DFT results

| compound | symmetry | theory | result |
|---|---|---|---|
| TiRhPdSn | I-4m2 | r2SCAN | sizes of spin moments (with spin-orbit coupling, Ti) 0.37 μB; sizes of spin moments (with spin-orbit coupling, Rh) 0.25 μB; sizes of spin moments (with spin-orbit coupling, Pd) 0.17 μB; net spin moment (with spin-orbit coupling) 0.89 μB per formula unit |
| Ba3CaPu2O9 | P-3m1 | r2SCAN | sizes of spin moments (with spin-orbit coupling, Pu) 2.56 μB |
| Am2Ti2O7 | Cmc21 | r2SCAN | sizes of spin moments (with spin-orbit coupling, Am) 5.29 μB; net spin moment (with spin-orbit coupling) 11.68 μB per formula unit |
| YbOSe | P4/nmm | r2SCAN | sizes of spin moments (with spin-orbit coupling, Yb) 0.56 μB; net spin moment (with spin-orbit coupling) 0.59 μB per formula unit |
| U2O2Cl4F | Cmmm | r2SCAN+U | sizes of spin moments (with spin-orbit coupling, U) 1.19 μB |
| RhPt2Ag | R-3m | r2SCAN | sizes of spin moments (with spin-orbit coupling, Rh) 0.43 μB; sizes of spin moments (with spin-orbit coupling, Pt) 0.11 μB; net spin moment (with spin-orbit coupling) 0.63 μB per formula unit |
| AgScNpSe4 | Imma | r2SCAN+rVV10 | sizes of spin moments (with spin-orbit coupling, Np) 2.90 μB |
| NpSe3 | P21/m | r2SCAN+rVV10 | sizes of spin moments (with spin-orbit coupling, Np) 2.91 μB |
| FePd2Pt5 | I4/mmm | r2SCAN | sizes of spin moments (with spin-orbit coupling, Fe) 3.54 μB; sizes of spin moments (with spin-orbit coupling, Pd) 0.23 μB; sizes of spin moments (with spin-orbit coupling, Pt) 0.35 μB; net spin moment (with spin-orbit coupling) 5.58 μB per formula unit |
| Cs2OsF6 (cesium hexafluoroosmate(IV)) | P-3m1 | r2SCAN | sizes of spin moments (with spin-orbit coupling, Os) 0.93 μB |
| PuPd2Au4 | I4/mmm | r2SCAN | sizes of spin moments (with spin-orbit coupling, Pu) 4.79 μB |
| LiPbTiF6 | Cc | r2SCAN+U | sizes of spin moments (with spin-orbit coupling, Ti) 0.71 μB; net spin moment (with spin-orbit coupling) 1.00 μB per formula unit |